DFT results

KAg3Cl2F4 (#65) | r2SCAN | mean distance from Cl to its 2 nearest neighbours 2.348 Å
In7AsSb6 (#8), substitutional tin on the indium site (site 7 of 7), sublattice concentration 1/21 | LDA (remark: doubtful: it includes the strain energy of another functional's geometry) | substitution energy 0.67 eV
Co2PtCu4 (#1) | r2SCAN (remark: doubtful: it includes the strain energy of another functional's geometry) | energy of mixing from Pt3Cu4 and Co3Cu4 in the R3 structure -20.99 meV/atom
Y2ScInN4(100) surface (#25), 11.9-Å-thick slab | r2SCAN+D3(BJ) | electron affinity 2.11 eV
Cu2InAlS2Se2 (#5) | HSE12s | computed widest gap near the Fermi level 1.956 eV | computed gap between filled and empty levels 1.956 eV
La3Pd2Si2N3 (I4/mmm) | HSE06 (remark: doubtful: it includes the strain energy of another functional's geometry) | energy of formation -1.26 eV/atom
Cr2Nb2C3Si (P3m1), Sn substituting for Si (12-fold site), 25% Sn | mBEEF | density of states within about 0.4 eV of the Fermi level 0.410 states/eV per atom | spin polarisation near the Fermi level 20.12 % | net spin moment of the cell 17.63 μB | largest spin moment on one atom 2.454 μB
Sc3Pd2PtSn3 (#174) | r2SCAN | energy of formation -0.96 eV/atom
Rb3TlLa2In2O8 (#12) | HSE06 | volume 17.6 Å³/atom
BaRhGe3(100) surface (#107), 11.3-Å-thick slab | PBEsol | density of states within about 0.2 eV of the Fermi level 0.480 states/eV per atom
Mg4Y3Cu2(100) surface (#12), 7.7-Å-thick slab | LDA | work function 3.63 eV
Cu2HgSnS4 (I-42m), Ni substituting for Hg, 1 in 4 | PBEsol (remark: doubtful: the moment doesn't fit the electron count, so bands are partly filled on this k-mesh) | net spin moment of the cell 1.111 μB | largest spin moment on one atom 0.593 μB
Pd3Bi2S2 (I213), neutral Bi vacancy, 28-atom cell, from the pure elements | r2SCAN+SOC (remark: doubtful: it includes the strain energy of another functional's geometry) | defect formation energy 1.14 eV
Zn5STe4 (Cm), I substituting for Te (site 2 of 2), 1 in 12 | r2SCAN | lattice constant a 7.312 Å | lattice constant b 21.25 Å | lattice constant c 4.278 Å | mean distance from the doped site to its 4 nearest neighbours 2.872 Å | change in volume per atom 1.827 %
SrGeF6 (Fm-3m) | HSE06 | lattice constant a 8.426 Å | density 3.045 g/cm³ | mean distance to the nearest neighbour 1.875 Å | shortest distance between two atoms 1.798 Å
RbK2Mn2F7 (I4/mmm), Fe substituting for Mn, 1 in 4 | WC (remark: not the ground state; doubtful) | computed widest gap near the Fermi level 0.683 eV
MoAl(001) surface (#227), 7.7-Å-thick slab | EAM (force field) | surface energy 1.64 J/m2
Cu2AlBSe4 (I-4), (100) surface, 13.4 Å film | r2SCAN+D3(BJ) | ionization energy 5.65 eV
RbBrCl2 (R-3m), neutral Cl vacancy, 48-atom cell | mBEEF | net spin moment of the cell 1.003 μB | largest spin moment on one atom 0.458 μB
Ta8Nb2MoW (#139) | PBEsol | volume 17.2 Å³/atom
BaRh3Ge2 (#191), substitutional arsenic on the germanium site, sublattice concentration 1/12 | r2SCAN | substitution energy -0.17 eV
Au2ZnAl2(010) surface (#59), 10.8-Å-thick slab | PBEsol | surface energy 1.10 J/m2
PdAgF4, film, in (100) orientation,, t_film ≈ 11 Å, surface ∥ parent {110}_tet | HSE06 | computed band gap 0.00 eV
LaCu2SnSb(110) surface (#129), 8.8-Å-thick slab | BEEF-vdW (remark: doubtful: it includes the strain energy of another functional's geometry) | surface energy 0.79 J/m2
HfAuZn4(11-20) surface (#191), 8.6-Å-thick slab | MS0 | work function 4.32 eV
ScRh2CoC (#123) | r2SCAN | lattice constant a 4.094 Å | lattice constant c 3.754 Å
Nb3Ge2(100) surface (#127), 13.6-Å-thick slab | r2SCAN+D3(BJ) | work function 4.24 eV
Pb2ZrTiO6 (#160), substitutional antimony on the lead site (site 2 of 2), sublattice concentration 1/8 | MACE-MPA-0 (machine-learned potential) | substitution energy 0.66 eV
α-quartz SiO2 (P3221), Se substituting for Si, 1 in 9 | PBEsol | substitution energy 7.72 eV
RuNiCuAl2(100) surface (#107), 5.9-Å-thick slab | r2SCAN | density of states within about 0.2 eV of the Fermi level 0.694 states/eV per atom
CsHgBrI2(100) surface (#11), 7.8-Å-thick slab | PBEsol | surface energy 0.06 J/m2
Y8GeTe3Se3 (#166), substitutional iodine on the tellurium site, sublattice concentration 1/6 | MACE-MPA-0 (machine-learned potential) | substitution energy 1.20 eV